With MACE-MPA-0 (machine-learned potential), we obtain for the Ge1 Mo1 Si1(010) surface in Cmmm, #65 (16.2 Å film) a surface energy γ of 1.68 J m-2.
Calculations on Cu3Au-type Ni$_{3}$Pt with r2SCAN+rVV10 (remark: doubtful: the average over energy may be far from the value at the Fermi level itself, and can even change the other way) yield an average DOS within approximately ±0.4 eV of the Fermi level of 1.133 states/eV per atom.
With GGA-PBEsol, we obtain for the neutral F vacancy (V$_{F}$) (3-fold site) in Cu1 F4 Na2 in P2$_{1}$/c, #14 (28-atom cell) a net spin magnetisation per cell of 3 μB and a largest on-site spin moment of 0.639 μB.
Calculations on a neutral Se interstitial in AlSe in C2/m (36-atom cell, Se-rich) with vdW-DF-C09 (remark: doubtful: it includes the strain energy of another functional's geometry) yield a formation energy E$_{f}$ of -0.38 eV.